Calculations on gaseous ZrBr4 (name: zirconium tetrabromide) with binary-encounter-Bethe (BEB) theory on Hartree-Fock orbitals with an ωB97M-V threshold (remark: not checked against measurements; Hartree-Fock's electronic state may differ from DFT's) yield a k_iz (Maxwellian, T_e = 2 eV) of 4.4e-16 m³/s, a k_iz (Maxwellian, T_e = 3 eV) of 4.2e-15 m³/s, a k_iz (Maxwellian, T_e = 5 eV) of 2.9e-14 m³/s and a k_iz (Maxwellian, T_e = 10 eV) of 1.5e-13 m³/s.
With harmonic transition-state theory on optB88-vdW//rev-vdW-DF2, we obtain for the reaction H2* → 2 H* on Ir(111) precovered with 7.8 F per nm² (1.03 nm² cell) (remark: the same calculation in rev-vdW-DF2 missed its lab check on clean surfaces' barriers; an adsorbed state may be short-lived) a log10 of the forward rate constant in s⁻¹ at 200 °C of 12.9, a log10 of the forward rate constant in s⁻¹ at 300 °C of 13.0 and a log10 of the forward rate constant in s⁻¹ at 400 °C of 13.0.
With ωB97M(2)//PBE0-D3(BJ), we obtain for the gas-phase reaction MgCp(OtBu) → MgCp + OtBu (remark: not checked against measurements) a BDE_298 of 393.7 kJ/mol.
Calculations on Pca2₁ HfO2 (film orientation (101), biaxial strain -1%, switching mode uniform, path via tetragonal) with r2SCAN+rVV10 (remark: not checked against measurements) yield an energy barrier to polarisation reversal, ΔE_b of 90.7 meV per formula unit, a P_sp (half the switching charge along c) of 56.1 μC cm⁻² and a projection of the spontaneous electric polarisation onto the film normal of 40.7 μC cm⁻².
With ωB97X-D3(BJ), we obtain for gaseous FNO2⁻ (doublet, much stretched, anion of: nitryl fluoride) a zero-point energy of 0.291 eV.
With r2SCAN, we obtain for a CuInP2S6-type monolayer of CuInP2Se6 (in a form with no polar shift, on the polar form's lattice) (remark: not checked against measurements) a total energy referenced to the polar configuration of 165.54 meV per 10-atom cell.
Calculations on a Zn atom (bonded to 4 O at 1.89 to 2.06 Å) (the higher in coupling of 2 such) in InGaZnO4 (amorphous, quench rate = 3 K/ps) (quenched structure 4, no defects) with r2SCAN (remark: such values missed their lab check; a learned potential made the glass) yield a C_Q(⁶⁷Zn) of -21.3 MHz and an electric field gradient asymmetry parameter of 0.55.
Calculations on an O atom (bonded to 2 Si at 1.64 to 1.65 Å with an angle of 141°; 4.1 Å from the defect's centre; 0.1 Å into the Si from the interface) at a Si dangling bond (backed by three Si) (charge 0; spin moment 1 μB; 0.7 Å into the Si from the interface) in a stack of HfSiO4/Si(001) interface with PBEsol ΔSCF on HSE06 geometries (remark: atoms' shifts narrowly missed their lab check; one small model of the interface; includes this model's interface dipole) yield an initial-state contribution to the O 1s core-level shift relative to the mean line position inside defect-free amorphous HfSiO4 of 0.19 eV and a final-state shift ΔE_FS(O 1s) vs. the mean line inside a-HfSiO4 without the defect of -0.58 eV.
With r2SCAN+rVV10, we obtain for the reaction F(g) → F(surface) on initially bare CoSi2(111), ending in a Si-Co-Si trilayer, after adsorbing 0.9 F per nm² (cell area 1.10 nm²) (remark: not checked against measurements) an integral reaction energy at this coverage, averaged from zero coverage of -4.95 eV.
Calculations on the reaction Al* + 3 F* + 2 pyridine(g) → Al vacancy + AlF3(py)2(g) (py = pyridine) at a top Al atom (originally bonded to 3 F and 3 O) on fluorinated α-Al2O3 (0001) surface with an F coverage of 10.2 nm⁻² (reconstructed surface, 1.37 nm² cell) with r2SCAN+rVV10 (remark: not checked against measurements; the starting site has a lower form; the surface has many rebuilt forms, and lower ones may exist) yield a ΔE_overall per atom removed of 1.82 eV.
With r2SCAN+rVV10, we obtain for the reaction GeH4(g) + Cl* → H* + GeH3Cl(g) (exchange with a surface group; the two bonds swap partners) at a surface Si atom on Cl-covered Si(001)-2×1, strained by −3.0% in its plane (surface supercell of 2.22 nm²) (remark: not checked against measurements) an adsorption energy of the reactant before it reacts (negative values mean binding) of -0.14 eV, a net reaction energy including product desorption, from separated reactants to separated products of 0.22 eV and a reaction energy excluding product desorption (separated reactants to adsorbed products) of 0.47 eV.
Calculations on the gas-phase ion-pair formation e⁻ + SnMe3Cl → SnMe3⁺ + Cl⁻ + e⁻ with CCSD(T)//ωB97X-D3(BJ) (remark: not checked against measurements) yield a 0 K thermochemical limit for the reaction of 7.11 eV.
With B3LYP-D4/C-PCM, we obtain for the second intermediate in the aqueous cleavage of the Si-Si bond of Si(OH)3-SiH3 (a cluster model of silicon) by water (3 further explicit waters, in pure water, associative path; at this point: with the bond broken and a new group on the center) a d(Si–Si) for the bond to the leaving group of 4.217 Å.
Calculations on a pair of neutral Sb and Xe atoms in vacuum (in the lowest electronic state located) with scalar-relativistic r2SCAN yield a highest occupied molecular orbital energy at a separation of 2.4 Å of -3.81 eV, a highest occupied molecular orbital energy at a separation of 2.6 Å of -3.88 eV, a highest occupied molecular orbital energy at a separation of 2.8 Å of -3.99 eV, a highest occupied molecular orbital energy at a separation of 3 Å of -4.50 eV, a highest occupied molecular orbital energy at a separation of 3.25 Å of -4.98 eV and a highest occupied molecular orbital energy at a separation of 3.5 Å of -5.32 eV.
With r2SCAN+rVV10+SOC, we obtain for substitutional O on the N site (O_N) in freestanding monolayer h-BN (remark: the conduction band edge is a weakly bound state; such values missed their lab check) a donor level (+1/0) below E_c of 1.84 eV.
Calculations on a hydroxyl's O at interstitial H (charge +1) in amorphous indium gallium zinc oxide with an atomic ratio of In:Ga:Zn = 10:1:1 with LAK with a full core hole on r2SCAN geometries (remark: such values missed their lab check; a learned potential made the glass; some sites aren't minima in HSE06; some sites include a lasting rearrangement of the glass) yield an O K-edge XAS onset energy averaged over the 7 sites coordinated by 3 In (at a cross section of 0.25 Mb, broadened by 1 eV, aligned to the experimental ZnO peak) of 533.30 eV, an intensity-weighted mean energy of O K-edge absorption in the 528–548 eV range, averaged over 15 sites, with spectra broadened by 1 eV and calibrated to the measured peak of ZnO of 539.24 eV, a min E_centroid across 15 sites for O K-edge XAS (528–548 eV, 1 eV broadening, calibrated on the measured ZnO peak) of 538.74 eV, a highest O K-edge XAS centroid among 15 sites (528–548 eV window, 1 eV broadening, aligned to the experimental peak of ZnO) of 539.82 eV, a 1-sigma spread of the intensity-weighted mean energy of the O K-edge absorption over 15 sites of 0.33 eV and a mean O K-edge centroid energy for O bonded to 2 In (4 sites, 528–548 eV window, 1 eV broadening, calibrated against the experimental ZnO peak) of 539.31 eV.
With detailed balance with unit sticking on optB88-vdW//rev-vdW-DF2, we obtain for Mo(PF3)6(ads) on Mo(110) (remark: the same calculation in rev-vdW-DF2 missed its lab check on binding energies) a base-10 logarithm of the desorption rate constant in s⁻¹ at 200 °C of 12.1, a base-10 logarithm of the desorption rate constant in s⁻¹ at 300 °C of 13.1 and a base-10 logarithm of the desorption rate constant in s⁻¹ at 400 °C of 13.8.
With transition-state theory with Eckart tunneling on ωB97M-V//ωB97X-D3(BJ), we obtain for the insertion reaction MoO2I2 + SiCl2 → MoO2(SiCl2I)I in the gas phase (remark: this method missed its lab check on rates; a lower saddle may exist; overstated, as the saddle lies below the reactants; may be far slower at low pressure) a log10 P_rxn (per collision, T = 100 °C, high-pressure limit) of 0.0, a log10 P_rxn (per collision, T = 200 °C, high-pressure limit) of -0.1, a log10 P_rxn (per collision, T = 300 °C, high-pressure limit) of -0.6 and a log10 P_rxn (per collision, T = 400 °C, high-pressure limit) of -1.4.
Calculations on the reaction AsH3(g) → AsH2* + H* (dissociative adsorption) at the two atoms of one dimer (bare Si and bare Si) on clean Si(001)-2×1, with one Ga atom in the nearest like top site that isn't bonded to the site (2.36 nm² cell) with transition-state theory on RPBE//r2SCAN+rVV10 (remark: r2SCAN+rVV10 missed its lab check on barriers) yield a log10 r (r in s⁻¹ per free site), from the gas phase at 1 Torr and 400 °C of 0.7, a log10 r (r in s⁻¹ per free site), from the gas phase at 1 Torr and 600 °C of 1.1, a log10 r (r in s⁻¹ per free site), from the gas phase at 1 Torr and 800 °C of 1.5, a log10 r (r in s⁻¹ per free site), from the gas phase at 1 Torr and 1000 °C of 1.7, a log10 of the rate constant in s⁻¹ from the adsorbed state at 400 °C of 9.4 and a log10 of the rate constant in s⁻¹ from the adsorbed state at 600 °C of 10.1.
With r2SCAN, we obtain for an In atom (neighbours O at 2.05, 2.05, 2.22, 2.27 and 2.27 Å; nearest metal Ga at 3.02 Å) in indium gallium oxide (amorphous, 1 In per 2 Ga) (quenched structure 2, no defects) (remark: not checked against measurements; a learned potential made the glass) an initial-state contribution to the In 1s binding energy shift from the average over In atoms in the defect-free film of 0.15 eV.
Calculations on the ionizing collision of an electron with a free ReO3(OH) molecule producing ReO2(OH) + O⁺ + 2e with CCSD(T)//ωB97X-D3(BJ) (remark: not checked against measurements; some of this molecule's thresholds have a large triples correction) yield a 0 K thermochemical limit for the reaction of 19.34 eV.
Calculations on Tm-doped, O-deficient tetragonal ZrO2 (P42/nmc) with Tm on 18.8% of cation sites and compensating vacancies on 4.69% of O sites (stress-free, Zr26Tm6O61 SQS supercell, one configuration) with LDA (remark: not checked against measurements; the tetragonal cell is distorted, and is tetragonal only on average; nearer to cubic than to tetragonal; 4f levels left out) yield a calculated band gap E_g (counting any defect levels) of 3.72 eV.
Calculations on AlF3(a) → AlF2(a) + F(a) on the Al-terminated (100) face of RuAl with harmonic transition-state theory on rev-vdW-DF2 (remark: this method missed its lab check on barriers) yield a log10 of the forward rate constant in s⁻¹ at 200 °C of 2.0, a log10 of the forward rate constant in s⁻¹ at 300 °C of 4.0, a log10 of the forward rate constant in s⁻¹ at 400 °C of 5.3, a lg(k_rev/s⁻¹) at 300 °C, site-normalised, unit coverages of 8.5 and a reactive sticking coefficient at 300 °C (log10) of 0.0.
With B2GP-PLYP-D3(BJ)//ωB97X-D3(BJ), we obtain for the gas-phase dissociative ionization e⁻ + Si(iBu)F2 → SiF2 + iBu⁺ (rearranged) + 2 e⁻ (remark: not checked against measurements) a 0 K thermochemical limit for the reaction of 8.13 eV.
With harmonic transition-state theory on r2SCAN+rVV10//rev-vdW-DF2, we obtain for the reaction Al(CH3CH(CH2)CH3)2(Cp)* → Al(CH3CH(CH2)CH3)(Cp)* + CH3CH(CH2)CH3* on Al/Ir-terminated IrAl(110) (remark: the same calculation in rev-vdW-DF2 missed its lab check on barriers) a log10 of the forward rate constant in s⁻¹ at 200 °C of 9.0, a log10 of the forward rate constant in s⁻¹ at 300 °C of 9.7, a log10 of the forward rate constant in s⁻¹ at 400 °C of 10.2, a lg(k_rev/s⁻¹) at 300 °C, site-normalised, unit coverages of 5.8 and a reactive sticking coefficient at 300 °C (log10) of 0.0.
Calculations on a free-standing (11-20) film of 7 cation layers cut from wurtzite (P63mc) GaN (bare) with r2SCAN+rVV10 (remark: not checked against measurements) yield a CN_eff (cation layer 1 from the surface, two-face average) of 3.0, a CN_eff (cation layer 2 from the surface, two-face average) of 4.0, a CN_eff (cation layer 3 from the surface, two-face average) of 4.0 and a CN_eff (cation layer 4 from the surface, two-face average) of 4.0.
With r2SCAN+rVV10//rev-vdW-DF2, we obtain for Al(C2H5)3 adsorbed on Al-terminated θ-CuAl2(001) precovered with 2.2 acac per nm² (1.83 nm² cell, acac: acetylacetonate) (remark: the same calculation in rev-vdW-DF2 missed its lab check on clean surfaces; the surface itself rearranges; the layer rearranges into a higher form than its reference, and a lower one may exist; the layer has a lower arrangement that the search missed) a surface binding energy of the adsorbate, E_b (negative if bound) of -0.90 eV.
Calculations on defect complex of Sn_In and H near the interface of amorphous HfO2 on amorphous In2O3 (3.0 Å deep in a-In2O3, measured from interface 1) with HSE06 (remark: one site in one model; not checked against measurements) yield a hydrogen binding energy (positive when bound, relative to the free atom) for E_F at the bottom of the conduction band of amorphous In2O3 of 3.62 eV.
With ωB97M-V/SMD//B3LYP-D4, we obtain for the second intermediate in the aqueous cleavage of the Si-Si bond of SiH(SiH3)F-SiH3 (a cluster model of silicon) by OH⁻ (3 further explicit waters, etchant at 1 mol/L, associative path; at this point: with the bond broken and a new group on the center) an IAO charge on the central Si atom of 1.26 e, an IAO charge on the leaving Si of -0.20 e and a Si-O Wiberg bond order (new bond) of 0.82.
Calculations on F_Ti in Ti5Si3(0001) (Si/Ti-terminated, site depth 0.2 Å) (off-site relaxation of F) with r2SCAN+rVV10 on rescaled rev-vdW-DF2 geometries (remark: the same calculation in rev-vdW-DF2 missed its lab check on pure metals; the slab may have a lower magnetic state) yield a substitution energy ΔE_sub (F source: HF gas minus 0.5 H2, Ti sink: solid Ti) of -0.61 eV and a solute segregation energy (zero at the corresponding site 5.1 Å deep, negative where this site is more stable) of -2.10 eV.
Calculations on Mn on Mg's site in MgO in Fm-3m (in its lowest form at each charge) with DD-r2SCAN (remark: not checked against measurements) yield a relaxation volume ΔV_rel of the +1 charge state, Fermi energy at the valence band edge of 0.6 Å³ and a relaxation volume (charge state +1, electron reservoir at the CBM) of 11.0 Å³.
With rev-vdW-DF2, we obtain for MoO(NH3) adsorbed on the Mo/N-terminated (001) surface of β-Mo2N a net Bader charge of the adsorbate of -0.20 e, a work function shift on adsorption at 1 adsorbate per 1.08 nm² of -0.77 eV and a harmonic ν_max of the adsorbate of 3423 1/cm.